First-principles data

At the r²SCAN level, an O atom (bonded to 3 Ga; 2.02 Å from the defect) at an O vacancy (charge 0; the missing O was bonded to 3 Ga; nearest metals Ga at 1.4 Å, Ga at 1.7 Å, Ga at 2.4 Å, Zn at 3.4 Å and Zn at 3.7 Å) in amorphous Ga-Zn oxide (Ga:Zn = 1:2) (remark: such values missed their lab check; a learned potential made the glass; includes a lasting rearrangement of the glass) shows an oxygen-17 quadrupolar coupling C_Q of 5.45 MHz and an electric-field-gradient (EFG) asymmetry η of 0.31.

At the LAK on r2SCAN geometries level, an O atom (bonded to 2 In and 1 Ga at 1.87 to 2.09 Å) in amorphous oxide with a metal composition of In:Ga:Zn = 2:1:2 (defect-free, melt-quenched sample 7) (remark: such values missed their lab check; a learned potential made the glass) shows an oxygen-17 quadrupolar coupling C_Q of 4.73 MHz.

According to LAK on r2SCAN geometries, an O atom (bonded to 1 In and 2 Ga; 2.83 Å from the defect) at an O vacancy (charge +2; the missing O was bonded to 1 In, 2 Ga and 1 Zn; nearest metals Ga at 1.9 Å, Zn at 2.2 Å, In at 2.3 Å, Ga at 2.4 Å and Ga at 3.5 Å) in amorphous oxide with a metal composition of In:Ga:Zn = 1:4:1 (remark: such values missed their lab check; a learned potential made the glass; includes a lasting rearrangement of the glass) has an oxygen-17 quadrupolar coupling C_Q of 5.18 MHz.

At the r²SCAN level, an O atom (bonded to 1 In and 2 Ga; 3.39 Å from the defect) at an O vacancy holding one H (charge +1; as H on metal; the missing O was bonded to 4 Ga; nearest metals Ga at 1.9 Å, Ga at 2.1 Å, Ga at 2.5 Å, Ga at 2.7 Å and Ga at 3.0 Å) in amorphous ternary oxide containing indium and gallium in a mole ratio of 1 to 5 (remark: such values missed their lab check; a learned potential made the glass; the structure isn't a minimum in HSE06; includes a lasting rearrangement of the glass) shows an oxygen-17 quadrupolar coupling C_Q of 5.55 MHz and an electric-field-gradient (EFG) asymmetry η of 0.34.

According to HSE06 on r2SCAN geometries, an O atom (bonded to 3 Ga; 2.69 Å from the defect) (the lower in coupling of 2 such) at an O vacancy holding one H (charge +1; as H on metal; the missing O was bonded to 3 Ga; nearest metals Ga at 2.0 Å, Ga at 2.0 Å, Ga at 2.2 Å, Ga at 3.1 Å and Ga at 3.3 Å) in amorphous Ga2O3 (remark: such values missed their lab check; a learned potential made the glass) has an oxygen-17 quadrupolar coupling C_Q of 6.17 MHz.

According to LAK on r2SCAN geometries, an O atom (bonded to 2 In and 1 Ga at 1.84 to 2.15 Å) in amorphous In-Ga-Zn oxide (In:Ga:Zn = 3:2:1) (defect-free, quenched sample 4) (remark: such values missed their lab check; a learned potential made the glass) has an oxygen-17 quadrupolar coupling C_Q of 4.80 MHz.

At the LAK on r2SCAN geometries level, an O atom (bonded to 3 In; 2.92 Å from the defect) at an O vacancy with one H 2.6 Å away (charge -1; as H on metal; the missing O was bonded to 2 In and 1 Ga; the metals nearest to the vacant site are In at 1.4 Å, In at 1.9 Å, Ga at 2.2 Å, In at 3.4 Å and In at 3.4 Å) in amorphous ternary oxide containing indium and gallium in a mole ratio of 2 to 1 (remark: such values missed their lab check; a learned potential made the glass; metals trap two of the electrons, and in HSE06 such forms are almost never as stable as charge +1) shows an oxygen-17 quadrupolar coupling C_Q of 2.73 MHz.

According to HSE06 on r2SCAN geometries, an O atom (bonded to 4 In; 3.05 Å from the defect) at an O vacancy holding two H (charge 0; as two H on metals; the missing O was bonded to 3 In and 1 Zn; nearest metals In at 2.0 Å, In at 2.1 Å, In at 2.4 Å, Zn at 2.7 Å and In at 3.3 Å) in amorphous ternary oxide containing indium and zinc in a mole ratio of 2 to 1 (remark: such values missed their lab check; a learned potential made the glass) has an oxygen-17 quadrupolar coupling C_Q of 2.78 MHz.

At the HSE06 on r2SCAN geometries level, an O atom (of a hydroxyl; neighbours Zn at 1.94 Å (which has 4 O), Zn at 2.03 Å (4 O), In at 2.49 Å (4 O); H at 0.979 Å; 0.98 Å from the defect) at interstitial H (charge -1; as a hydroxyl; nearest metals Zn at 2.3 Å, Zn at 2.4 Å, In at 3.0 Å, Ga at 3.0 Å and In at 3.0 Å) in melt-quenched amorphous InGaZnO$_4$ (quench rate 270 K/ps) (remark: such values missed their lab check; a learned potential made the glass; metals trap two of the electrons, and in HSE06 such forms are almost never as stable as charge +1) shows an oxygen-17 quadrupolar coupling C_Q of -5.52 MHz and an electric-field-gradient (EFG) asymmetry η of 0.34.

According to r²SCAN, an O atom (bonded to 2 In and 1 Zn; to 2 In and 2 Zn without the defect; 1.55 Å from the defect) at interstitial H (charge +1; as a hydroxyl; nearest metals Zn at 2.3 Å, Zn at 2.4 Å, Zn at 2.5 Å, Zn at 2.6 Å and Zn at 3.1 Å) in amorphous In-Zn oxide (In:Zn = 1:5) (remark: such values missed their lab check; a learned potential made the glass) has an oxygen-17 quadrupolar coupling C_Q of 2.84 MHz and an electric-field-gradient (EFG) asymmetry η of 0.20.

According to r²SCAN, an O atom (bonded to 1 In and 3 Zn; 3.38 Å from the defect) at interstitial H (charge +1; as a hydroxyl; nearest metals Zn at 2.4 Å, Zn at 2.4 Å, Zn at 2.4 Å, Zn at 2.6 Å and In at 2.7 Å) in amorphous oxide with a metal composition of In:Ga:Zn = 1:1:4 (remark: such values missed their lab check; a learned potential made the glass; includes a lasting rearrangement of the glass; the sign means little, as η is near 1) has an oxygen-17 quadrupolar coupling C_Q of 1.59 MHz and an electric-field-gradient (EFG) asymmetry η of 0.94.

According to r2SCAN with semicore states, an O atom (bonded to 4 Zn at 1.92 to 1.98 Å) in amorphous In-Ga-Zn oxide (In:Ga:Zn = 2:1:3) (defect-free, quenched sample 7) (remark: such values missed their lab check; a learned potential made the glass; the sign means little, as η is near 1) has an oxygen-17 quadrupolar coupling C_Q of -1.60 MHz.

According to HSE06 on r2SCAN geometries, an O atom (bonded to 2 In and 2 Zn; 2.77 Å from the defect) at an O vacancy holding one H (charge +1; as H on metal; the missing O was bonded to 2 In and 2 Zn; nearest metals Zn at 1.9 Å, In at 2.1 Å, In at 2.2 Å, Zn at 2.7 Å and Zn at 3.4 Å) in amorphous ternary oxide containing indium and zinc in a mole ratio of 1 to 2 (remark: such values missed their lab check; a learned potential made the glass; includes a lasting rearrangement of the glass) has an oxygen-17 quadrupolar coupling C_Q of 2.75 MHz.

At the LAK on r2SCAN geometries level, an O atom (bonded to 4 In at 2.11 to 2.34 Å) in non-crystalline In$_2$O$_3$ (defect-free, melt-quenched sample 6) (remark: such values missed their lab check; a learned potential made the glass) shows an oxygen-17 quadrupolar coupling C_Q of 4.07 MHz.

According to LAK on r2SCAN geometries, an O atom (bonded to 3 In and 1 Zn; to 2 In and 1 Zn without the defect; 3.20 Å from the defect) at an O vacancy with one H 2.6 Å away (charge -1; as H on metal; the missing O was bonded to 1 In, 1 Ga and 2 Zn; the metals nearest to the vacant site are Ga at 1.6 Å, In at 1.7 Å, Zn at 2.2 Å, Zn at 2.3 Å and Zn at 3.6 Å) in amorphous oxide with a metal composition of In:Ga:Zn = 2:1:1 (remark: such values missed their lab check; a learned potential made the glass; metals trap two of the electrons, and in HSE06 such forms are almost never as stable as charge +1) has an oxygen-17 quadrupolar coupling C_Q of 3.98 MHz.

At the r²SCAN level, an O atom (neighbours Zn at 1.99 Å (which has 4 O), Zn at 2.01 Å (3 O), In at 2.10 Å (4 O), Zn at 2.32 Å (4 O); 2.94 Å from the defect) at interstitial H (charge -1; as H on metal; nearest metals Zn at 1.6 Å, In at 2.0 Å, In at 2.7 Å, Zn at 2.7 Å and Zn at 2.8 Å) in amorphous In-Zn oxide (In:Zn = 1:1) (remark: such values missed their lab check; a learned potential made the glass; usually not the lowest form at this charge; includes a lasting rearrangement of the glass) shows an oxygen-17 quadrupolar coupling C_Q of 3.83 MHz and an electric-field-gradient (EFG) asymmetry η of 0.35.

According to r²SCAN, an O atom (bonded to 4 Zn; 2.64 Å from the defect) at an O vacancy holding one H (charge -1; as H on metal; the missing O was bonded to 2 Ga and 1 Zn; nearest metals Ga at 1.4 Å, Ga at 1.6 Å, Zn at 1.7 Å, Zn at 3.2 Å and Zn at 3.3 Å) in amorphous Ga-Zn oxide (Ga:Zn = 1:5) (remark: such values missed their lab check; a learned potential made the glass; it may ionize in a larger cell; metals trap two of the electrons, and in HSE06 such forms are almost never as stable as charge +1) has an oxygen-17 quadrupolar coupling C_Q of 2.04 MHz and an electric-field-gradient (EFG) asymmetry η of 0.70.

At the LAK on r2SCAN geometries level, an O atom (bonded to 3 Ga at 1.82 to 2.01 Å) in amorphous ternary oxide containing indium and gallium in a mole ratio of 1 to 2 (defect-free, melt-quenched sample 5) (remark: such values missed their lab check; a learned potential made the glass) shows an oxygen-17 quadrupolar coupling C_Q of 4.20 MHz.

According to HSE06 on r2SCAN geometries, an O atom (bonded to 2 Ga and 1 Zn; 3.99 Å from the defect) at interstitial H (charge -1; as H on metal; nearest metals Ga at 1.5 Å, Zn at 2.1 Å, Ga at 2.7 Å, Zn at 2.9 Å and Ga at 3.1 Å) in amorphous ternary oxide containing gallium and zinc in a mole ratio of 1 to 1 (remark: such values missed their lab check; a learned potential made the glass; usually not the lowest form at this charge) has an oxygen-17 quadrupolar coupling C_Q of 5.85 MHz.

At the r²SCAN level, an O atom (bonded to 4 In; 3.06 Å from the defect) at an O vacancy holding two H (charge 0; as two H on metals; the missing O was bonded to 3 In; nearest metals In at 1.8 Å, In at 2.2 Å, In at 2.3 Å, In at 3.1 Å and In at 3.3 Å) in amorphous In-Zn oxide (In:Zn = 5:1) (remark: such values missed their lab check; a learned potential made the glass; includes a lasting rearrangement of the glass) shows an oxygen-17 quadrupolar coupling C_Q of -2.68 MHz and an electric-field-gradient (EFG) asymmetry η of 0.61.

At the LAK on r2SCAN geometries level, an O atom (bonded to 3 In and 1 Zn at 1.97 to 2.34 Å) in amorphous In-Ga-Zn oxide (In:Ga:Zn = 3:1:1) (defect-free, quenched sample 6) (remark: such values missed their lab check; a learned potential made the glass) shows an oxygen-17 quadrupolar coupling C_Q of -1.22 MHz.

At the HSE06 on r2SCAN geometries level, an O atom (bonded to 2 In and 2 Zn; 3.18 Å from the defect) at interstitial H (charge +1; as a hydroxyl; nearest metals Zn at 2.4 Å, Zn at 2.4 Å, Zn at 2.6 Å, In at 2.6 Å and In at 2.9 Å) in amorphous ternary oxide containing indium and zinc in a mole ratio of 1 to 3 (remark: such values missed their lab check; a learned potential made the glass) shows an oxygen-17 quadrupolar coupling C_Q of 2.43 MHz.

According to HSE06 on r2SCAN geometries, an O atom (bonded to 1 In and 2 Ga; 3.33 Å from the defect) at interstitial H (charge +1; as a hydroxyl; nearest metals In at 2.7 Å, In at 2.7 Å, In at 2.8 Å, Ga at 3.0 Å and Ga at 3.4 Å) in amorphous ternary oxide containing indium and gallium in a mole ratio of 1 to 1 (remark: such values missed their lab check; a learned potential made the glass) has an oxygen-17 quadrupolar coupling C_Q of 5.52 MHz.

According to r²SCAN, an O atom (bonded to 1 Ga and 2 Zn; to 1 Ga and 3 Zn without the defect; 3.08 Å from the defect) at an O vacancy with one H 3.6 Å away (charge -1; as H on metal; the missing O was bonded to 1 Ga and 3 Zn; the metals nearest to the vacant site are Zn at 1.2 Å, Ga at 1.6 Å, Zn at 2.4 Å, Ga at 3.0 Å and Ga at 3.5 Å) in amorphous oxide with a metal composition of In:Ga:Zn = 1:3:2 (remark: such values missed their lab check; a learned potential made the glass; metals trap two of the electrons, and in HSE06 such forms are almost never as stable as charge +1) has an oxygen-17 quadrupolar coupling C_Q of 6.10 MHz and an electric-field-gradient (EFG) asymmetry η of 0.14.

According to HSE06 on r2SCAN geometries, an O atom (bonded to 1 Ga and 3 Zn; 3.60 Å from the defect) at interstitial H (charge +1; as a hydroxyl; nearest metals Zn at 2.3 Å, Ga at 2.5 Å, Ga at 2.6 Å, Zn at 2.7 Å and Ga at 3.1 Å) in amorphous In-Ga-Zn oxide (In:Ga:Zn = 1:3:6) (remark: such values missed their lab check; a learned potential made the glass) has an oxygen-17 quadrupolar coupling C_Q of -2.33 MHz.

According to HSE06 on r2SCAN geometries, an O atom (bonded to 2 In, 1 Ga and 1 Zn; 3.21 Å from the defect) at an O vacancy (charge +2; the missing O was bonded to 2 In and 1 Zn; nearest metals Zn at 1.7 Å, In at 2.5 Å, In at 2.6 Å, In at 3.4 Å and In at 3.5 Å) in amorphous oxide with a metal composition of In:Ga:Zn = 10:1:1 (remark: such values missed their lab check; a learned potential made the glass) has an oxygen-17 quadrupolar coupling C_Q of -3.50 MHz.

According to HSE06 on r2SCAN geometries, an O atom (bonded to 3 Ga; 2.67 Å from the defect) at an O vacancy with two H 2.7 and 4.2 Å away (charge +2; as one H on metal and a hydroxyl; the missing O was bonded to 3 Ga; the metals nearest to the vacant site are Ga at 2.0 Å, Ga at 2.1 Å, Ga at 2.4 Å, Ga at 2.8 Å and Ga at 3.4 Å) in amorphous ternary oxide containing gallium and zinc in a mole ratio of 5 to 1 (remark: such values missed their lab check; a learned potential made the glass) has an oxygen-17 quadrupolar coupling C_Q of 5.50 MHz.

At the LAK on r2SCAN geometries level, an O atom (neighbours In at 2.18 Å (which has 5 O), In at 2.26 Å (5 O), In at 2.31 Å (6 O), In at 2.35 Å (5 O); 2.15 Å from the defect) at an O vacancy (charge +2; the missing O was bonded to 2 In and 1 Zn; nearest metals Zn at 1.9 Å, In at 1.9 Å, In at 2.3 Å, In at 3.1 Å and In at 3.2 Å) in amorphous oxide with a metal composition of In:Ga:Zn = 4:1:1 (remark: such values missed their lab check; a learned potential made the glass) shows an oxygen-17 quadrupolar coupling C_Q of 2.08 MHz and an electric-field-gradient (EFG) asymmetry η of 0.29.

According to r²SCAN, an O atom (bonded to 1 Ga and 3 Zn; 3.51 Å from the defect) at an O vacancy (charge 0; the missing O was bonded to 2 Ga and 1 Zn; nearest metals Ga at 1.5 Å, Ga at 1.5 Å, Zn at 2.3 Å, Ga at 2.9 Å and Ga at 3.3 Å) in amorphous ternary oxide containing gallium and zinc in a mole ratio of 2 to 1 (remark: such values missed their lab check; a learned potential made the glass) has an oxygen-17 quadrupolar coupling C_Q of 2.75 MHz and an electric-field-gradient (EFG) asymmetry η of 0.88.

According to HSE06 on r2SCAN geometries, an O atom (of a hydroxyl; neighbours Ga at 1.95 Å (which has 5 O), Zn at 1.97 Å (4 O); H at 0.990 Å; 0.99 Å from the defect) at interstitial H (charge +1; as a hydroxyl; nearest metals Zn at 2.2 Å, Zn at 2.6 Å, Ga at 2.7 Å, Ga at 2.8 Å and In at 2.9 Å) in amorphous oxide with a metal composition of In:Ga:Zn = 1:2:1 (remark: such values missed their lab check; a learned potential made the glass) has an oxygen-17 quadrupolar coupling C_Q of -6.06 MHz and an electric-field-gradient (EFG) asymmetry η of 0.63.

At the LAK on r2SCAN geometries level, an O atom (bonded to 3 In and 1 Ga at 2.07 to 2.21 Å) in amorphous ternary oxide containing indium and gallium in a mole ratio of 3 to 1 (defect-free, melt-quenched sample 7) (remark: such values missed their lab check; a learned potential made the glass) shows an oxygen-17 quadrupolar coupling C_Q of 2.16 MHz.

According to r²SCAN, an O atom (bonded to 2 In, 1 Ga and 1 Zn; 3.58 Å from the defect) at interstitial H (charge +1; as a hydroxyl; nearest metals Ga at 2.5 Å, Zn at 2.6 Å, Zn at 2.8 Å, In at 2.9 Å and In at 2.9 Å) in amorphous oxide with a metal composition of In:Ga:Zn = 2:3:1 (remark: such values missed their lab check; a learned potential made the glass) has an oxygen-17 quadrupolar coupling C_Q of -2.23 MHz and an electric-field-gradient (EFG) asymmetry η of 0.62.